When SiH2Cl2(ads) → SiH2Cl(ads) + Cl(ads) on Si-terminated CoSi2(111), PF3-precovered at 1.8 nm⁻² (1.12 nm² cell) is calculated with r2SCAN+rVV10//rev-vdW-DF2 (remark: the same calculation in rev-vdW-DF2 missed its lab check on clean surfaces' barriers), the activation barrier from the adsorbed reactant is 0.75 eV, the reverse activation barrier from the separately adsorbed products is 1.49 eV and the energy of the transition state relative to the gas-phase reactant is 0.32 eV.

When the reaction CH2CCHN* → CH2CCN* + H* on Al/Cu-terminated θ-CuAl2(101) is calculated with r2SCAN+rVV10//rev-vdW-DF2 (remark: the same calculation in rev-vdW-DF2 missed its lab check; the surface itself rearranges), the activation barrier from the adsorbed reactant is 1.46 eV.

We ran rev-vdW-DF2 on the splitting of surface-bound MoO2Br2 into adsorbed MoOBr2 and one oxygen adatom on the silicon-terminated (112) face of tetragonal MoSi2 precovered with 6.5 bromine atoms per square nanometer (1.24 nm² cell) (remark: this method missed its lab check on clean surfaces' barriers; the surface itself rearranges; it may split as it lands; the layer has a lower arrangement that the search missed; the saddle has no imaginary mode on a rigid slab) and found that its activation barrier from the adsorbed reactant is 1.13 eV.

When the dissociation of adsorbed CHCHCHCC into adsorbed CCHCHCC and H on Ir(100) is calculated with r2SCAN+rVV10//rev-vdW-DF2 (remark: the same calculation in rev-vdW-DF2 missed its lab check), the activation barrier from the adsorbed reactant is 1.29 eV.

When the reaction SiClI3* → SiClI2* + I* on Si-terminated Mo5Si3(110) is calculated with rev-vdW-DF2 (remark: this method missed its lab check), the activation barrier from the adsorbed reactant is 1.25 eV and the energy of the transition state relative to the gas-phase reactant is -1.27 eV.

When adsorbed Ti(C6H6)2 splitting into adsorbed Ti(C6H6) and C6H6 on the C54-TiSi2(131) slab (Si/Ti-terminated, axes a < b < c) is calculated with r2SCAN+rVV10//rev-vdW-DF2 (remark: the same calculation in rev-vdW-DF2 missed its lab check; the saddle is mainly another motion than the bond's breaking), the activation barrier from the adsorbed reactant is 0.59 eV and the energy of the transition state relative to the gas-phase reactant is -0.90 eV.

When the dissociation step N2(a) → 2 N(a) over Rh(211) with an adlayer of 9.4 NH per nm² (1.07 nm² cell) is calculated with RPBE//rev-vdW-DF2 (remark: the barrier may be too high, as the path starts above the reactants' lowest state; the layer rearranges into a higher form than its reference, and a lower one may exist; the reactant is unbound in this method, so this means little), the activation barrier from the adsorbed reactant is 3.35 eV.

We ran optB88-vdW//rev-vdW-DF2 on Al(dmap)(CH3)2* → Al(CH3)2* + dmap* on the Al-terminated Ni2Al3(10-11) surface (dmap: 1-dimethylamino-2-propoxide) (remark: the same calculation in rev-vdW-DF2 missed its lab check; the barrier may be too low, as DFT didn't follow the whole path; DFT didn't follow the whole path) and found that its activation barrier from the adsorbed reactant is 0.51 eV and its energy of the transition state relative to the gas-phase reactant is -1.18 eV.

When the reaction SiH3Cl* → SiH2Cl* + H* on Si-terminated tetragonal WSi2(112) precovered with 4.0 N(CH3)2 per nm² (1.24 nm² cell) is calculated with RPBE//rev-vdW-DF2 (remark: the reactant is unbound in this method, so this means little), the activation barrier from the adsorbed reactant is 1.30 eV.

We ran RPBE//rev-vdW-DF2 on the reaction IrCl(CO)3* → Ir(CO)3* + Cl* on Al/Ir-terminated IrAl(110) precovered with 3.9 C2H5 per nm² (1.02 nm² cell) (remark: the saddle has no imaginary mode on a rigid slab) and found that its activation barrier from the adsorbed reactant is 0.22 eV.

When CH3CHC(a) → CH2CHC(a) + H(a) on Ti5Si3(0001)-Si/Ti is calculated with rev-vdW-DF2 (remark: this method missed its lab check; the program warned about an electronic state; the barrier may be too low, as DFT didn't follow the whole path), the activation barrier from the adsorbed reactant is 0.66 eV.

We ran rev-vdW-DF2 on the reaction Sc(acac)3* → Sc(CH3C(O)CHC(CH2)O)(acac)2* + H* on Al/Sc-terminated Al3Sc(111) precovered with 10.3 Sc per nm² (2.03 nm² cell, acac: acetylacetonate) (remark: this method missed its lab check on clean surfaces' barriers; the surface itself rearranges; it may split as it lands) and found that its activation barrier from the adsorbed reactant is 0.60 eV.

When the reaction SiH2Cl2* → SiH2Cl* + Cl* on Ni-terminated δ-Ni2Si(100) (axes b < a < c) precovered with 5.7 Cl per nm² (1.05 nm² cell) is calculated with rev-vdW-DF2 (remark: this method missed its lab check on clean surfaces' barriers; the layer rearranges into a higher form than its reference, and a lower one may exist; the barrier may be too high, as the path starts above the reactants' lowest state), the activation barrier from the adsorbed reactant is 0.74 eV.

We ran optB88-vdW//rev-vdW-DF2 on the reaction cod* → cyclo[CH2CH2CHCHCH2CHCHCH]* + H* on Al/Cu-terminated η2-CuAl(001) (axes b < c < a) (cod: 1,5-cyclooctadiene) (remark: the same calculation in rev-vdW-DF2 missed its lab check) and found that its activation barrier from the adsorbed reactant is 0.94 eV and its energy of the transition state relative to the gas-phase reactant is -0.59 eV.

When CH2CHCHC(ads) → CHCHCHC(ads) + H(ads) on NiSi(010) (Ni/Si termination, b < a < c) is calculated with r2SCAN+rVV10//rev-vdW-DF2 (remark: the same calculation in rev-vdW-DF2 missed its lab check), the activation barrier from the adsorbed reactant is 0.93 eV.

We ran RPBE//rev-vdW-DF2 on the dissociation of adsorbed CH3I into adsorbed CH3 and adsorbed I on the Si-terminated (021) surface of ZrSi2 (c < a < b setting) and found that its activation barrier from the adsorbed reactant is 0.90 eV and its energy of the transition state relative to the gas-phase reactant is 0.79 eV.

When the conversion of Ru(acac)2(CO)2* to co-adsorbed Ru(acac)(CO)2* and acac* on Ru(0001) covered beforehand with 5.0 CH3 per nm² (1.59 nm² cell, acac: acetylacetonate) is calculated with RPBE//rev-vdW-DF2 (remark: the reactant is unbound in this method, so this means little), the activation barrier from the adsorbed reactant is 1.20 eV.

We ran rev-vdW-DF2 on Mo(C6H6)2* dissociation into Mo(C6H6)* and C6H6* on O-precovered Mo(110) (4.6 O/nm²) (1.75 nm² cell) (remark: this method missed its lab check on clean surfaces' barriers; the path may rise further; only an estimate, as no saddle converged) and found that its activation barrier from the adsorbed reactant is 0.78 eV.

When the dissociation of adsorbed Si2Cl6 into adsorbed SiCl2SiCl3 and Cl on the Br-covered, Si-terminated Mo3Si(110) surface (5.9 Br nm⁻²) (1.35 nm² cell) is calculated with rev-vdW-DF2 (remark: this method missed its lab check on clean surfaces' barriers; DFT didn't follow the whole path), the activation barrier from the adsorbed reactant is 1.24 eV and the energy of the transition state relative to the gas-phase reactant is 0.84 eV.

When the dissociation of adsorbed HCN into adsorbed CH and N on Pt(111) is calculated with rev-vdW-DF2 (remark: this method missed its lab check), the activation barrier from the adsorbed reactant is 1.41 eV and the energy of the transition state relative to the gas-phase reactant is 0.29 eV.

We ran RPBE//rev-vdW-DF2 on the reaction Hf(NH2)(HI)I3* → Hf(NH2)I3* + HI* on Hf/N-terminated HfN(100) (remark: freeing the products takes more than this barrier; only an estimate, as no saddle converged; a reactant or product has no intact minimum; the top lies below the separated reactants or products) and found that its activation barrier from the adsorbed reactant is -0.04 eV.

We ran r2SCAN+rVV10//rev-vdW-DF2 on the dissociation of adsorbed Al(N(CH3)2)(Cp) into adsorbed Al(N(CH3)2) and adsorbed Cp on the Al/Ru-terminated RuAl(110) surface (remark: the same calculation in rev-vdW-DF2 missed its lab check; an adsorbate's ring lies on the surface, and has nearly left its metal; the slab's lower magnetic state isn't used) and found that its activation barrier from the adsorbed reactant is 0.44 eV.

When SiBrCl2* → SiBrCl* + Cl* on Si-terminated HfSi(210) (b < c < a) is calculated with r2SCAN+rVV10//rev-vdW-DF2 (remark: the same calculation in rev-vdW-DF2 missed its lab check), the activation barrier from the adsorbed reactant is 0.14 eV.

When loss of one H atom from adsorbed HCHO to the surface, forming HCO* and H*, on Al-terminated NiAl(100) is calculated with optB88-vdW//rev-vdW-DF2 (remark: the same calculation in rev-vdW-DF2 missed its lab check), the activation barrier from the adsorbed reactant is 0.80 eV and the energy of the transition state relative to the gas-phase reactant is -2.02 eV.

We ran r2SCAN+rVV10//rev-vdW-DF2 on CH2CH* → C2H2* + H* on the Al-terminated D0₂₃ ZrAl3(110) surface (remark: the same calculation in rev-vdW-DF2 missed its lab check) and found that its activation barrier from the adsorbed reactant is 0.95 eV.

We ran RPBE//rev-vdW-DF2 on the splitting of adsorbed N(CH3)2 into adsorbed CH3NCH2 and one hydrogen adatom on Si-terminated TaSi2(10-12) with silicon predeposited at an areal density of 11.8 atoms/nm² (1.53 nm² cell) and found that its activation barrier from the adsorbed reactant is 1.61 eV, its reverse activation barrier from the separately adsorbed products is 1.71 eV and its energy of the transition state less that on the clean surface, both relative to the gas is -0.17 eV.